Computed values

Formula  Case  Theory  Remark  Atoms-in-molecules (AIM) Bader charge of Y [e]  Q_Bader(ligands, total) [e]  Outward displacement Δz of the yttrium atom [Å]  Length of the shortest bond between Y and a surface atom [Å]  Nb(Y–surface), remaining
bare bixbyite Y2O3(111)  top Y atom (originally bonded to 5 O) carrying 3 SCH3 (the surface has 3 H on its O atoms), 1.94 nm² cell  r2SCAN+rVV10  a state may be metastable  2.15  -2.25  0.09  2.13  4